Simulation summary

BN (F-43m), Mn on B's site, charge +1, spin 1/2, about D2d symmetry, nucleus: B with 4 N at 1.56 to 1.57 Å, 3.62 Å from the atom with the most spin, mean of 2 alike by r2SCAN on HSE06 geometries => ¹¹B nuclear quadrupole coupling eQV_zz/h -0.12 MHz, net spin within the atom's Voronoi cell 0.000 electrons